Calculated properties

When the band of the O-H stretch of weakly hydrogen-bonded OH bonded to B (one mode per cell) at the reacting site before the step B-O-H* + HfCl4 → B-O-HfCl3* + HCl (earlier: BCl3 binds at O-H and loses Cl as HCl, then H2O replaces the grafted group's Cl with OH, releasing HCl (twice)) on α-cristobalite SiO2(101) slab bearing 4.9 single silanols (≡Si-OH) per square nanometer of surface (in-plane cell area of 1.6 nm²) is calculated with rev-vdW-DF2 (remark: not checked against measurements), the out-of-plane IR intensity per cell is 35 km/mol.